First-principles data

## AgBe₂AlO₄ [No. 164]
TASK results
theoretical excess of the least direct gap over the band gap in TASK: 1.09 eV

## LaSc₃ [No. 194]
PBE results
formation energy: 0.07 eV per atom

## Ba2AuAs [Cmcm]
r2SCAN results
volume: 33.9 Å³ per atom

## cesium hexafluoroarsenate [No. 148]
an optimally tuned hybrid (PBE-based) results
tuned share of exact exchange at short range: 42.3 %
spread of the Wannier function that it's tuned on: 0.80 Å²

## TiWCo₂Ge₂ [No. 122]
r2SCAN results
density: 9.43 g/cm³
energy above competing phases: -52 meV/atom
cohesive energy: 5.36 eV/atom

## NiCoPt₂O₆ [No. 65]
r²SCAN+U results
density: 9.47 g/cm³
energy above competing phases: 28 meV/atom

## Li3Fe5S8 [P-4], element: Fe
r²SCAN+U+V (U and V by linear response) results
band gap by r2SCAN+U+V: 2.10 eV

## Sr₃SnSe₄ [No. 160]
r²SCAN+rVV10 results
magnetic moment: 0.00 μB per atom

## chromium(II) chloride [No. 71]
r²SCAN+U+rVV10 results
formation energy: -1.29 eV per atom
observed: CrCl2 (orthorhombic, Pnnm): formation enthalpy = -395.4 kJ/mol (298 K)

## PaRuH₃ [No. 63]
r2SCAN results
volume: 10.2 Å³ per atom

## CdZnS₂ [No. 26]
HSE06 results
theoretical band gap: 2.66 eV

## Eu₂AlSiO₆ [No. 225]
r2SCAN results
volume: 10.1 Å³ per atom

## Fe₂V₂O₅F₃ [No. 6]
r²SCAN+U results
density: 4.51 g/cm³

## ZnCl2 [I-42d]
HSE06 results
theoretical least direct gap: 5.59 eV

## potassium calcium chloride [No. 148]
r²SCAN+rVV10 results
density: 2.04 g/cm³
energy above competing phases: 32 meV/atom
cohesive energy: 4.02 eV/atom
observed: KCaCl3 (chlorocalcite, Pnma): density = 2.155 g/cm³ (calculated from unit cell, X-ray)

## Co₃MnF₁₂ [No. 2]
HSE06 results
magnetic moment: 0.38 μB per atom